Calculations on K$_{3}$PbIn$_{3}$Br$_{8}$ (space group R$\bar{3}$m) with r²SCAN+rVV10 yield a zz component of the K electric-field-gradient tensor in its principal axis system of 0.56 ×10²¹ V/m², an asymmetry parameter η of the K EFG tensor of 0.55, an absolute value of the nuclear quadrupole coupling constant of potassium of 0.813 MHz, a highest pure quadrupole resonance frequency of potassium of 0.426 MHz, a zz component of the Pb electric-field-gradient tensor in its principal axis system of -1.20 ×10²¹ V/m² and an asymmetry parameter η of the Pb EFG tensor of 0.00.
With r²SCAN+rVV10, we obtain for Cs$_{2}$HgBr (space group Cmcm) a zz component of the Br electric-field-gradient tensor in its principal axis system of -0.96 ×10²¹ V/m², an asymmetry parameter η of the Br EFG tensor of 0.46, an absolute value of the nuclear quadrupole coupling constant of bromine of 7.19 MHz and a highest pure quadrupole resonance frequency of bromine of 3.72 MHz.
With DFT-r2SCAN, we obtain for YSc$_{2}$Pd$_{4}$Ga (space group R$\bar{3}$m) a zz component of the Ga electric-field-gradient tensor in its principal axis system of -2.27 ×10²¹ V/m², an asymmetry parameter η of the Ga EFG tensor of 0.00, an absolute value of the nuclear quadrupole coupling constant of gallium of 9.37 MHz and a highest pure quadrupole resonance frequency of gallium of 4.69 MHz.
Calculations on Tb(SO$_{4}$)F·H$_{2}$O (space group P2$_{1}$/c) with DFT-r2SCAN yield a zz component of the S electric-field-gradient tensor in its principal axis system of -0.60 ×10²¹ V/m², an asymmetry parameter η of the S EFG tensor of 0.99, an absolute value of the nuclear quadrupole coupling constant of sulfur of 1.01 MHz, a highest pure quadrupole resonance frequency of sulfur of 0.584 MHz, a zz component of the F electric-field-gradient tensor in its principal axis system of 4.26 ×10²¹ V/m² and an asymmetry parameter η of the F EFG tensor of 0.69.
Calculations on Ba$_{2}$Hf$_{3}$O$_{8}$ (space group C2/m) with DFT-r2SCAN yield a zz component of the Ba electric-field-gradient tensor in its principal axis system of -14.1 ×10²¹ V/m², an asymmetry parameter η of the Ba EFG tensor of 0.33, an absolute value of the nuclear quadrupole coupling constant of barium of 80.6 MHz and a highest pure quadrupole resonance frequency of barium of 41.0 MHz.
Calculations on Ba$_{2}$BiCu$_{4}$O$_{8}$ (space group Cmmm) with r²SCAN+U yield a zz component of the Ba electric-field-gradient tensor in its principal axis system of 9.06 ×10²¹ V/m², an asymmetry parameter η of the Ba EFG tensor of 0.81, an absolute value of the nuclear quadrupole coupling constant of barium of 51.7 MHz, a highest pure quadrupole resonance frequency of barium of 28.5 MHz, a zz component of the Bi electric-field-gradient tensor in its principal axis system of -4.82 ×10²¹ V/m² and an asymmetry parameter η of the Bi EFG tensor of 0.36.
Calculations on Rh$_{4}$PdZn$_{5}$ (space group P4/mmm) with DFT-r2SCAN yield a zz component of the Pd electric-field-gradient tensor in its principal axis system of -2.10 ×10²¹ V/m², an asymmetry parameter η of the Pd EFG tensor of 0.00, an absolute value of the nuclear quadrupole coupling constant of palladium of 33.6 MHz and a highest pure quadrupole resonance frequency of palladium of 10.1 MHz.
With r²SCAN+U, we obtain for SrV$_{4}$O$_{9}$ (space group P4/n) a zz component of the Sr electric-field-gradient tensor in its principal axis system of 2.15 ×10²¹ V/m², an asymmetry parameter η of the Sr EFG tensor of 0.00, an absolute value of the nuclear quadrupole coupling constant of strontium of 15.9 MHz, a highest pure quadrupole resonance frequency of strontium of 2.64 MHz, a zz component of the V electric-field-gradient tensor in its principal axis system of 6.89 ×10²¹ V/m² and an asymmetry parameter η of the V EFG tensor of 0.62.